Crystal & Symmetry & System & Functional & Remark & Electron affinity [eV] & expt. \\
\hline
wurtzite aluminum antimonide & - & (11$\bar{2}$0) slab, 10.9 Å thick & rSCAN & - & 3.85 & AlSb (cubic, F-43m): electron affinity = 3.6 eV \\
w-BN & P63mc & (10-10) surface, 11.1 Å film & HSE06@PBE & - & 1.98 & BN (cubic, F-43m): electron affinity = -0.3 eV \\
MgWO4 & I41/amd & (110) surface, 4.8 Å film & LDA & - & 4.26 & - \\
NbN (niobium mononitride) & I4$_1$md, no. 109 & (1 1 0) slab, 5.1 Å thick & BLYP & - & 2.21 & - \\
Al3Se2S & - & sheet & HSE06@PBE & - & 3.60 & - \\
Pd3 S5 Se1 & - & atomically thin sheet & PBEsol & doubtful & 5.10 & - \\
wurtzite-derived zinc silicon nitride & - & (1 0 0) slab, 5.2 Å thick & PBEsol & - & 3.32 & - \\
molybdic oxide-II & P2$_1$/m, no. 11 & atomically thin sheet, 2L & r2SCAN & - & 6.60 & MoO3 (Pnma): electron affinity = 6.4 eV \\
Al2GeSiO7 & Cm & (010) surface, 7.8 Å film & HSE06@PBE & - & 4.03 & - \\
Cd2 S2 Se1 Zn1 & P3m1, no. 156 & (11$\bar{2}$0) slab, 8.3 Å thick & LDA & - & 4.46 & - \\
Cu2SO4 & Fddd & sheet, 2 layers & rVV10 & - & 3.90 & - \\
Mg1 Ni1 O2 & R$\bar{3}$m, no. 166 & (11$\bar{2}$0) slab, 4.5 Å thick & PBEsol & - & 3.94 & - \\
Hf2 Se6 Zr1 & R$\bar{3}$, no. 148 & atomically thin sheet, 2L & WC & - & 5.24 & - \\
CoP2 & P21/c & (100) surface, 10.1 Å film & PBEsol & - & 5.16 & - \\
chalcopyrite MgSiN2 & I-42d & (110) surface, 6.5 Å film & PBE0@PBE & - & 2.15 & - \\
θ-aluminium oxide & - & (1 0 0) slab, 17.4 Å thick & PBEsol & - & 2.74 & Al2O3 (amorphous): electron affinity = 3 eV \\
Si2CGe & Pmc21 & (110) surface, 12.0 Å film & PBE & - & 4.08 & - \\
Cl1 Hf2 P1 S2 & Pm, no. 6 & atomically thin sheet, 1L nanosheet & PBE+D3(BJ) & doubtful & 5.14 & - \\
Cd1 Cl4 Ni1 & C2/m, no. 12 & atomically thin sheet, 2L & LDA & - & 5.66 & - \\
ZnGeN$_2$ (zinc germanium nitride) & R3m, no. 160 & (11$\bar{2}$0) slab, 9.7 Å thick & BLYP & - & 4.75 & - \\
ordered Sc$_{0.5}$Al$_{0.5}$N & I4$_1$/amd, no. 141 & (0 0 1) slab, 8.4 Å thick & rev-vdW-DF2 & - & 2.67 & - \\
cubic tin monotelluride & - & (0 0 1) slab, 15.7 Å thick & LDA & - & 4.16 & SnTe (Fm-3m): electron affinity = 4.2 eV (8e+20 carriers per cm³, from Al-Al2O3-SnTe junction, tunnelling) \\
Pb1 S2 Se2 Sn3 & - & atomically thin sheet & PBEsol & doubtful & 3.42 & - \\
β-silicon nitride & - & (0001) slab, 7.3 Å thick & SCAN & - & 3.74 & Si3N4 (amorphous): electron affinity = 2.1 eV \\
GaS (gallium(II) sulfide) & - & atomically thin sheet & PBEsol & - & 3.84 & - \\
MoWS4 & C2/m & sheet, 1 layer & PBE+D3(BJ) & - & 4.02 & - \\
H2P2ZrO6 & P-3m1 & sheet, 1 layer & LDA & - & 2.42 & - \\
I2 Li4 O1 & - & atomically thin sheet & PBEsol & - & 1.58 & - \\
Ag1 La1 O2 & P6$_3$/mmc, no. 194 & (11$\bar{2}$0) slab, 7.7 Å thick & r2SCAN & - & 1.62 & - \\
Sb2SeTe2 & R3m & sheet, 2 layers & HSE06 & doubtful & 4.08 & - \\
As1 Ge1 P1 Zn1 & R3m, no. 160 & (11$\bar{2}$0) slab, 3.9 Å thick & PBE+D3 & - & 4.20 & - \\
Ba3 Cd2 Sb4 & C2/m, no. 12 & (0 1 0) slab, 4.9 Å thick & LDA & - & 3.07 & - \\